Simulation summary

Within binary-encounter-Bethe (BEB) theory on Hartree-Fock orbitals with an ωB97M-V threshold, gaseous Pt(MeCp)Me2 (name: dimethyl(methylcyclopentadienyl)platinum) (remark: not checked against measurements; Hartree-Fock's electronic state may differ from DFT's) is found to have an ionization rate constant K$_{iz}$ for Maxwellian electrons at T$_{e}$ = 2 eV of 9.8e-16 m³/s, an ionization rate constant K$_{iz}$ for Maxwellian electrons at T$_{e}$ = 3 eV of 6.2e-15 m³/s, an ionization rate constant K$_{iz}$ for Maxwellian electrons at T$_{e}$ = 5 eV of 3.6e-14 m³/s and an ionization rate constant K$_{iz}$ for Maxwellian electrons at T$_{e}$ = 10 eV of 1.8e-13 m³/s. gaseous AsEt (name: ethylarsenic) was studied in binary-encounter-Bethe (BEB) theory on Hartree-Fock orbitals with an ωB97M-V threshold (remark: not checked against measurements), where its ionization rate constant K$_{iz}$ for Maxwellian electrons at T$_{e}$ = 2 eV equals 6.1e-16 m³/s, its ionization rate constant K$_{iz}$ for Maxwellian electrons at T$_{e}$ = 3 eV equals 3.7e-15 m³/s, its ionization rate constant K$_{iz}$ for Maxwellian electrons at T$_{e}$ = 5 eV equals 1.9e-14 m³/s and its ionization rate constant K$_{iz}$ for Maxwellian electrons at T$_{e}$ = 10 eV equals 8.2e-14 m³/s. gaseous InMe(SiMe3) (name: methyl(trimethylsilyl)indium) was studied in binary-encounter-Bethe (BEB) theory on Hartree-Fock orbitals with an ωB97M-V threshold (remark: not checked against measurements), where its ionization rate constant K$_{iz}$ for Maxwellian electrons at T$_{e}$ = 2 eV equals 1.6e-15 m³/s, its ionization rate constant K$_{iz}$ for Maxwellian electrons at T$_{e}$ = 3 eV equals 7.7e-15 m³/s, its ionization rate constant K$_{iz}$ for Maxwellian electrons at T$_{e}$ = 5 eV equals 3.6e-14 m³/s and its ionization rate constant K$_{iz}$ for Maxwellian electrons at T$_{e}$ = 10 eV equals 1.6e-13 m³/s. Within binary-encounter-Bethe (BEB) theory on Hartree-Fock orbitals with an ωB97M-V threshold, gaseous IrBr (name: iridium monobromide) (remark: not checked against measurements; Hartree-Fock's electronic state may differ from DFT's) is found to have an ionization rate constant K$_{iz}$ for Maxwellian electrons at T$_{e}$ = 2 eV of 4.7e-16 m³/s, an ionization rate constant K$_{iz}$ for Maxwellian electrons at T$_{e}$ = 3 eV of 3.4e-15 m³/s, an ionization rate constant K$_{iz}$ for Maxwellian electrons at T$_{e}$ = 5 eV of 1.9e-14 m³/s and an ionization rate constant K$_{iz}$ for Maxwellian electrons at T$_{e}$ = 10 eV of 8.6e-14 m³/s. gaseous ZnMe(StBu) (name: (tert-butanethiolato)(methyl)zinc) was studied in binary-encounter-Bethe (BEB) theory on Hartree-Fock orbitals with an ωB97M-V threshold (remark: not checked against measurements), where its ionization rate constant K$_{iz}$ for Maxwellian electrons at T$_{e}$ = 2 eV equals 6.9e-16 m³/s, its ionization rate constant K$_{iz}$ for Maxwellian electrons at T$_{e}$ = 3 eV equals 4.8e-15 m³/s, its ionization rate constant K$_{iz}$ for Maxwellian electrons at T$_{e}$ = 5 eV equals 2.9e-14 m³/s and its ionization rate constant K$_{iz}$ for Maxwellian electrons at T$_{e}$ = 10 eV equals 1.4e-13 m³/s. Within binary-encounter-Bethe (BEB) theory on Hartree-Fock orbitals with an ωB97M-V threshold, gaseous SeOCl (name: chlorooxoselenium) (remark: not checked against measurements) is found to have an ionization rate constant K$_{iz}$ for Maxwellian electrons at T$_{e}$ = 2 eV of 1.5e-16 m³/s, an ionization rate constant K$_{iz}$ for Maxwellian electrons at T$_{e}$ = 3 eV of 1.3e-15 m³/s, an ionization rate constant K$_{iz}$ for Maxwellian electrons at T$_{e}$ = 5 eV of 9.2e-15 m³/s and an ionization rate constant K$_{iz}$ for Maxwellian electrons at T$_{e}$ = 10 eV of 5e-14 m³/s. Within binary-encounter-Bethe (BEB) theory on Hartree-Fock orbitals with an ωB97M-V threshold, gaseous ZnEt(NEtMe) (name: ethyl(ethylmethylamido)zinc) (remark: not checked against measurements) is found to have an ionization rate constant K$_{iz}$ for Maxwellian electrons at T$_{e}$ = 2 eV of 7.7e-16 m³/s, an ionization rate constant K$_{iz}$ for Maxwellian electrons at T$_{e}$ = 3 eV of 4.7e-15 m³/s, an ionization rate constant K$_{iz}$ for Maxwellian electrons at T$_{e}$ = 5 eV of 2.6e-14 m³/s and an ionization rate constant K$_{iz}$ for Maxwellian electrons at T$_{e}$ = 10 eV of 1.3e-13 m³/s. Within binary-encounter-Bethe (BEB) theory on Hartree-Fock orbitals with an ωB97M-V threshold, gaseous AsBr2 (name: arsenic dibromide) (remark: not checked against measurements) is found to have an ionization rate constant K$_{iz}$ for Maxwellian electrons at T$_{e}$ = 2 eV of 4.6e-16 m³/s, an ionization rate constant K$_{iz}$ for Maxwellian electrons at T$_{e}$ = 3 eV of 3.5e-15 m³/s, an ionization rate constant K$_{iz}$ for Maxwellian electrons at T$_{e}$ = 5 eV of 2.1e-14 m³/s and an ionization rate constant K$_{iz}$ for Maxwellian electrons at T$_{e}$ = 10 eV of 9.6e-14 m³/s. Within binary-encounter-Bethe (BEB) theory on Hartree-Fock orbitals with an ωB97M-V threshold, gaseous Ru(allyl)Br(CO) (name: (allyl)bromo(carbonyl)ruthenium) (remark: not checked against measurements; Hartree-Fock's electronic state may differ from DFT's) is found to have an ionization rate constant K$_{iz}$ for Maxwellian electrons at T$_{e}$ = 2 eV of 6.7e-16 m³/s, an ionization rate constant K$_{iz}$ for Maxwellian electrons at T$_{e}$ = 3 eV of 4.7e-15 m³/s, an ionization rate constant K$_{iz}$ for Maxwellian electrons at T$_{e}$ = 5 eV of 2.7e-14 m³/s and an ionization rate constant K$_{iz}$ for Maxwellian electrons at T$_{e}$ = 10 eV of 1.3e-13 m³/s. Within binary-encounter-Bethe (BEB) theory on Hartree-Fock orbitals with an ωB97M-V threshold, gaseous BH(OtBu) (name: (tert-butoxo)hydridoboron) (remark: not checked against measurements) is found to have an ionization rate constant K$_{iz}$ for Maxwellian electrons at T$_{e}$ = 2 eV of 4.5e-16 m³/s, an ionization rate constant K$_{iz}$ for Maxwellian electrons at T$_{e}$ = 3 eV of 2.7e-15 m³/s, an ionization rate constant K$_{iz}$ for Maxwellian electrons at T$_{e}$ = 5 eV of 1.6e-14 m³/s and an ionization rate constant K$_{iz}$ for Maxwellian electrons at T$_{e}$ = 10 eV of 8.7e-14 m³/s. gaseous Rh(EtCp) (name: (ethylcyclopentadienyl)rhodium) was studied in binary-encounter-Bethe (BEB) theory on Hartree-Fock orbitals with an ωB97M-V threshold (remark: not checked against measurements; Hartree-Fock's electronic state may differ from DFT's), where its ionization rate constant K$_{iz}$ for Maxwellian electrons at T$_{e}$ = 2 eV equals 1.5e-15 m³/s, its ionization rate constant K$_{iz}$ for Maxwellian electrons at T$_{e}$ = 3 eV equals 8.1e-15 m³/s, its ionization rate constant K$_{iz}$ for Maxwellian electrons at T$_{e}$ = 5 eV equals 3.9e-14 m³/s and its ionization rate constant K$_{iz}$ for Maxwellian electrons at T$_{e}$ = 10 eV equals 1.7e-13 m³/s. gaseous Br2 (name: bromine) was studied in binary-encounter-Bethe (BEB) theory on Hartree-Fock orbitals with an ωB97M-V threshold (remark: not checked against measurements), where its ionization rate constant K$_{iz}$ for Maxwellian electrons at T$_{e}$ = 2 eV equals 2.5e-16 m³/s, its ionization rate constant K$_{iz}$ for Maxwellian electrons at T$_{e}$ = 3 eV equals 2.1e-15 m³/s, its ionization rate constant K$_{iz}$ for Maxwellian electrons at T$_{e}$ = 5 eV equals 1.3e-14 m³/s and its ionization rate constant K$_{iz}$ for Maxwellian electrons at T$_{e}$ = 10 eV equals 6.4e-14 m³/s. gaseous MoF(OH) (name: fluoro(hydroxo)molybdenum) was studied in binary-encounter-Bethe (BEB) theory on Hartree-Fock orbitals with an ωB97M-V threshold (remark: not checked against measurements; Hartree-Fock's electronic state may differ from DFT's), where its ionization rate constant K$_{iz}$ for Maxwellian electrons at T$_{e}$ = 2 eV equals 2.5e-16 m³/s, its ionization rate constant K$_{iz}$ for Maxwellian electrons at T$_{e}$ = 3 eV equals 1.7e-15 m³/s, its ionization rate constant K$_{iz}$ for Maxwellian electrons at T$_{e}$ = 5 eV equals 9.7e-15 m³/s and its ionization rate constant K$_{iz}$ for Maxwellian electrons at T$_{e}$ = 10 eV equals 4.8e-14 m³/s. gaseous InMe2(NEt2) (name: (diethylamido)dimethylindium) was studied in binary-encounter-Bethe (BEB) theory on Hartree-Fock orbitals with an ωB97M-V threshold (remark: not checked against measurements), where its ionization rate constant K$_{iz}$ for Maxwellian electrons at T$_{e}$ = 2 eV equals 8.9e-16 m³/s, its ionization rate constant K$_{iz}$ for Maxwellian electrons at T$_{e}$ = 3 eV equals 5.6e-15 m³/s, its ionization rate constant K$_{iz}$ for Maxwellian electrons at T$_{e}$ = 5 eV equals 3.2e-14 m³/s and its ionization rate constant K$_{iz}$ for Maxwellian electrons at T$_{e}$ = 10 eV equals 1.6e-13 m³/s. gaseous ReO2 (name: rhenium dioxide) was studied in binary-encounter-Bethe (BEB) theory on Hartree-Fock orbitals with an ωB97M-V threshold (remark: not checked against measurements; Hartree-Fock's electronic state may differ from DFT's), where its ionization rate constant K$_{iz}$ for Maxwellian electrons at T$_{e}$ = 2 eV equals 9.9e-17 m³/s, its ionization rate constant K$_{iz}$ for Maxwellian electrons at T$_{e}$ = 3 eV equals 9.2e-16 m³/s, its ionization rate constant K$_{iz}$ for Maxwellian electrons at T$_{e}$ = 5 eV equals 6.9e-15 m³/s and its ionization rate constant K$_{iz}$ for Maxwellian electrons at T$_{e}$ = 10 eV equals 4e-14 m³/s. gaseous SbFCl2 (name: dichlorofluoroantimony) was studied in binary-encounter-Bethe (BEB) theory on Hartree-Fock orbitals with an ωB97M-V threshold (remark: not checked against measurements), where its ionization rate constant K$_{iz}$ for Maxwellian electrons at T$_{e}$ = 2 eV equals 1.5e-16 m³/s, its ionization rate constant K$_{iz}$ for Maxwellian electrons at T$_{e}$ = 3 eV equals 1.5e-15 m³/s, its ionization rate constant K$_{iz}$ for Maxwellian electrons at T$_{e}$ = 5 eV equals 1.2e-14 m³/s and its ionization rate constant K$_{iz}$ for Maxwellian electrons at T$_{e}$ = 10 eV equals 6.7e-14 m³/s.